Calculated properties

Pb2Si7C (R3m, no. 160) was studied in r2SCAN, where its formation energy equals 0.4 eV per atom.
WCrB4 (P6/mmm, no. 191) was studied in PBEsol, where its density of states within about 0.4 eV of the Fermi level equals 0.566 states/eV per atom, its spin polarisation near the Fermi level equals 26.62 % and its largest spin moment on one atom equals 1.197 μB.
ScZnAlSn (Pmmm) was studied in SevenNet-l3i5 (machine-learned potential), where its volume equals 19 Å³ per atom.
Al2ScYN4 (I-4m2, no. 119) was studied in v2-sregTM (remark: doubtful), where its mean electron effective mass equals 0.37 electron masses.
Within HSE06, In4Al2Ba3 (C2/m, no. 12) (external pressure of 3 GPa) is found to have a volume of 30 Å³ per atom.
C3H6N8 (P-1, no. 2) (external pressure of 1.5 GPa) was studied in HSE06+D3(BJ) (remark: doubtful), where its hole mass (harmonic mean over directions) equals 3.100 m_e.
GaLaH4F2 (I4/mmm, no. 139) was studied in PBEsol, where its calculated smallest direct gap equals 2.508 eV.
HgNaSe (C2/m, no. 12) (+2% strain applied along the [001] axis) was studied in HSE06, where its calculated smallest direct gap equals 2.012 eV and its hole mass (harmonic mean over directions) equals 0.483 m_e.
Within r2SCAN, ZrCo6Ge4Si2 (P-6m2) (+2% biaxial strain in the (0001) plane) is found to have a lattice constant a of 5.074 Å, a lattice constant c of 7.515 Å, a density of 7.843 g/cm³, a mean distance to the nearest neighbour of 2.397 Å, a shortest distance from Zr to its first shell of neighbours of 2.561 Å and a longest distance from Zr to its first shell of neighbours of 3.158 Å.
Ca2SrN2 (P-3m1, no. 164) was studied in vdW-DF3-opt2, where its volume equals 18 Å³ per atom.
Within r2SCAN, PdNiCo6 (Pm, no. 6) is found to have a net magnetic moment of 1.5 μB per atom.
AlGaZnSe4 (I-4, no. 82) was studied in PBEsol, where its volume equals 24 Å³ per atom.